DFT results

## orthorhombic Au₃Ag₂In [#59]
DFT-PBEsol results
electronic DOS in a window of about ±0.4 eV centered on the Fermi energy: 0.279 states/eV per atom

## monoclinic ordered Pb₂CdTe₀.₅Se₂.₅ [#5]
DFT (r2SCAN) results
average distance d_avg from Se to the 6 nearest atoms: 3.032 Å
average distance d_avg from Te to the 6 nearest atoms: 3.143 Å

## rhombohedral Zr₃TaWC₅ [#160], Hf incorporated on the Zr sublattice (Hf_{Zr}) (site 3 of 3), 1 out of 12
DFT (r2SCAN) results
electronic DOS in a window of about ±0.4 eV centered on the Fermi energy: 0.207 states/eV per atom

## (100)-oriented orthorhombic PtSiS surface [#29], 5.8 Å slab
DFT (r2SCAN) results
surface energy σ: 0.56 J/m²

## rhombohedral InGaCrAlO₆ [#146]
DFT (LDA) results
net magnetization: 0.30 Bohr magnetons per atom

## LaAu2In2 [I4/mmm]
DFT (r2SCAN) results
lattice parameter along the a axis: 4.405 Å
length of lattice vector c: 12.39 Å
ρ: 10.53 g cm⁻³
mean NN distance: 2.882 Å
shortest nearest-neighbor distance: 2.693 Å

## monoclinic RuSnSe [#14]
DFT-PBEsol results
heat of formation: -0.27 eV/atom

## Hf2GaC [R-3m], (11-20) surface, 4.9 Å film
hybrid DFT (HSE06) results
electronic DOS in a window of about ±0.2 eV centered on the Fermi energy: 0.461 states/eV per atom

## Zn3Mo2O9 [P21/m], Ir substituting for Zn (site 2 of 3), 1 in 6
DFT-PBEsol results
total spin magnetic moment of the cell: 1 μ_B

## trigonal ScInCr₂O₈ [#164]
SCAN results
strong-absorption onset (α = 10 μm⁻¹): 2.681 eV
optical reflectivity at a wavelength of 589 nm: 18.80 %
RI at 589 nm: 2.531
extinction coefficient κ (λ = 589 nm): 0.000
RI at 193 nm: 2.280
extinction coefficient κ (λ = 193 nm): 1.121

## (110)-oriented tetragonal AuAgIn surface [#107], 10.1 Å slab
HISS+SOC results
remark: doubtful: it includes the strain energy of another functional's geometry
surface energy σ: 0.51 J/m²

## trigonal SrYPt₂P₂ [#164]
MGGAC results
electronic DOS in a window of about ±0.4 eV centered on the Fermi energy: 0.236 states/eV per atom